Calculated properties

* Co3RuSi8 (space group Cmmm): GFN1-xTB (tight binding) volume 14.4 Å³/atom
* Ti2P2O9 (space group P2_1/c), -1.6% axial strain in the [010] direction: HSE longest distance from Ti to its first shell of neighbours 1.970 Å